atomic H on acac-precovered Ru(0001) (2.5 acac/nm²), 1.59 nm² cell, acac: acetylacetonate
functional: rev-vdW-DF2
shortest bond from adsorbate H to surface Ru: 1.91 Å

wurtzite AlN (P63mc), Ge on N's site, net spin 1 μB at charge 0 and 0 μB at charge -1
functional: r²SCAN
remark: such energies were too low in their lab check
vertical emission energy if radiative (electron capture at charge 0): 1.77 eV
vertical photoionization energy (electron release from charge -1): 3.14 eV
vertical emission energy if radiative (hole capture at charge -1): 1.77 eV
vertical photoionization energy (hole release from charge 0): 3.14 eV